DFT results

Formula  Space group  Case  Theory  Remark  Result
PtHg4  Im-3m  r2SCAN structure  r²SCAN + spin-orbit coupling  -  specific Sharvin conductance, (001) plane 0.180 ×10¹⁵ S/m²; specific Sharvin conductance, (110) plane 0.181 ×10¹⁵ S/m²; specific Sharvin conductance, (111) plane 0.189 ×10¹⁵ S/m²
tetragonal scandium rhodium gallium boride Sc2Rh5GaB2  P4/mbm  geometry optimized at the r²SCAN level  DFT-r2SCAN  -  specific Sharvin conductance, (001) plane 0.337 ×10¹⁵ S/m²; specific Sharvin conductance, (100) plane 0.202 ×10¹⁵ S/m²; specific Sharvin conductance, (110) plane 0.192 ×10¹⁵ S/m²; specific Sharvin conductance, (101) plane 0.330 ×10¹⁵ S/m²; specific Sharvin conductance, (111) plane 0.323 ×10¹⁵ S/m²
B33 HfNi  Cmcm  r2SCAN structure, axes a < c < b  DFT-HSE06  -  specific Sharvin conductance, (001) plane 0.409 ×10¹⁵ S/m²; specific Sharvin conductance, (100) plane 0.555 ×10¹⁵ S/m²; specific Sharvin conductance, (010) plane 0.483 ×10¹⁵ S/m²; specific Sharvin conductance, (110) plane 0.546 ×10¹⁵ S/m²; specific Sharvin conductance, (101) plane 0.536 ×10¹⁵ S/m²; specific Sharvin conductance, (011) plane 0.431 ×10¹⁵ S/m²
orthorhombic MoPt2 intermetallic  Immm  -  DFT-HSE06  not checked against measurements; the lattice has imaginary phonons at 295 K in one or more functionals  specific Sharvin conductance, (111) plane 1.04 ×10¹⁵ S/m²; ballistic conductance per area, mean over all planes 0.870 ×10¹⁵ S/m²
CaPdSn2  Cmcm  r2SCAN structure, axes a < c < b  DFT-HSE06  -  specific Sharvin conductance, (111) plane 0.419 ×10¹⁵ S/m²
tetragonal niobium silicide Nb3Si2  P4/mbm  geometry optimized at the r²SCAN level  LAK  -  specific Sharvin conductance, (001) plane 0.433 ×10¹⁵ S/m²; specific Sharvin conductance, (100) plane 0.632 ×10¹⁵ S/m²; specific Sharvin conductance, (110) plane 0.603 ×10¹⁵ S/m²; specific Sharvin conductance, (101) plane 0.494 ×10¹⁵ S/m²; specific Sharvin conductance, (111) plane 0.521 ×10¹⁵ S/m²
orthorhombic niobium nickel silicide NbNiSi  Pnma  at the r2SCAN equilibrium geometry, lattice constants ordered b < a < c  DFT-r2SCAN  -  specific Sharvin conductance, (001) plane 0.402 ×10¹⁵ S/m²; specific Sharvin conductance, (100) plane 0.506 ×10¹⁵ S/m²; specific Sharvin conductance, (010) plane 0.345 ×10¹⁵ S/m²; specific Sharvin conductance, (110) plane 0.380 ×10¹⁵ S/m²; specific Sharvin conductance, (101) plane 0.464 ×10¹⁵ S/m²; specific Sharvin conductance, (011) plane 0.365 ×10¹⁵ S/m²
orthorhombic lutetium iridium silicide LuIrSi  Pnma  at the r2SCAN equilibrium geometry, lattice constants ordered b < a < c  DFT-HSE06  -  specific Sharvin conductance, (001) plane 0.165 ×10¹⁵ S/m²; specific Sharvin conductance, (100) plane 0.111 ×10¹⁵ S/m²; specific Sharvin conductance, (010) plane 0.177 ×10¹⁵ S/m²; specific Sharvin conductance, (110) plane 0.162 ×10¹⁵ S/m²; specific Sharvin conductance, (101) plane 0.146 ×10¹⁵ S/m²; specific Sharvin conductance, (011) plane 0.184 ×10¹⁵ S/m²
V2GaC  P63/mmc  -  DFT-PBEsol  not checked against measurements  specific Sharvin conductance, (0001) plane 0.461 ×10¹⁵ S/m²; specific Sharvin conductance, (10-10) plane 0.695 ×10¹⁵ S/m²; specific Sharvin conductance, (11-20) plane 0.698 ×10¹⁵ S/m²; specific Sharvin conductance, (10-11) plane 0.694 ×10¹⁵ S/m²; ballistic conductance per area, mean over all planes 0.641 ×10¹⁵ S/m²
cubic Li2Ca intermetallic  Fd-3m  geometry optimized at the r²SCAN level  LAK  -  specific Sharvin conductance, (001) plane 0.675 ×10¹⁵ S/m²; specific Sharvin conductance, (110) plane 0.676 ×10¹⁵ S/m²; specific Sharvin conductance, (111) plane 0.663 ×10¹⁵ S/m²
Ca2In  Pnma  r2SCAN structure, axes b < a < c  DFT-r2SCAN  -  specific Sharvin conductance, (111) plane 0.197 ×10¹⁵ S/m²
tetragonal lanthanum platinum germanide LaPt2Ge2  P4/nmm  geometry optimized at the r²SCAN level  DFT-r2SCAN  -  specific Sharvin conductance, (001) plane 0.242 ×10¹⁵ S/m²; specific Sharvin conductance, (100) plane 0.662 ×10¹⁵ S/m²; specific Sharvin conductance, (110) plane 0.658 ×10¹⁵ S/m²; specific Sharvin conductance, (101) plane 0.615 ×10¹⁵ S/m²; specific Sharvin conductance, (111) plane 0.631 ×10¹⁵ S/m²
LuNi2 Laves phase  Fd-3m  geometry optimized at the r²SCAN level  DFT-HSE06  -  specific Sharvin conductance, (001) plane 0.439 ×10¹⁵ S/m²; specific Sharvin conductance, (110) plane 0.456 ×10¹⁵ S/m²; specific Sharvin conductance, (111) plane 0.463 ×10¹⁵ S/m²
tetragonal magnesium iridium beryllium boride Mg2Ir5BeB2  P4/mbm  geometry optimized at the r²SCAN level  r²SCAN + spin-orbit coupling  -  specific Sharvin conductance, (001) plane 0.855 ×10¹⁵ S/m²; specific Sharvin conductance, (100) plane 0.335 ×10¹⁵ S/m²; specific Sharvin conductance, (110) plane 0.319 ×10¹⁵ S/m²; specific Sharvin conductance, (101) plane 0.818 ×10¹⁵ S/m²; specific Sharvin conductance, (111) plane 0.787 ×10¹⁵ S/m²
MoNiP  P-62m  r2SCAN structure  LAK  -  specific Sharvin conductance, (0001) plane 0.427 ×10¹⁵ S/m²; specific Sharvin conductance, (10-10) plane 0.453 ×10¹⁵ S/m²; specific Sharvin conductance, (11-20) plane 0.454 ×10¹⁵ S/m²; specific Sharvin conductance, (10-11) plane 0.443 ×10¹⁵ S/m²
hexagonal yttrium nickel arsenide Y2Ni12As7  P-6  geometry optimized at the r²SCAN level  LAK  -  specific Sharvin conductance, (0001) plane 0.402 ×10¹⁵ S/m²; specific Sharvin conductance, (10-10) plane 0.177 ×10¹⁵ S/m²; specific Sharvin conductance, (11-20) plane 0.179 ×10¹⁵ S/m²; specific Sharvin conductance, (10-11) plane 0.379 ×10¹⁵ S/m²